DFT results

* Pd₂Ta [Immm], ε_biax = +3.6% in the (001) plane, all other strains zero: r2SCAN lowest Γ-point phonon frequency excluding acoustic modes (imaginary reported as negative) 96.24 1/cm
* Zn₂Mg₃O₅ [C2/m], under biaxial strain of +1.5% in the (010) plane: HSE06 lowest Γ-point phonon frequency excluding acoustic modes (imaginary reported as negative) 134.1 1/cm
* FeCaOS [P2₁], under biaxial strain of +2.4% in the (100) plane: PBEsol+DMFT largest long-lived d-shell local moment in the paramagnetic state 3.801 Bohr magnetons, maximum instantaneous local moment of a d shell 3.830 Bohr magnetons
* yttrium niobate [P2/c]: HSE06+BSE ground-state direct-exciton binding energy 1.083 eV, lowest optically allowed excitonic transition energy 4.776 eV, refractive index at 589 nm including excitonic effects 2.240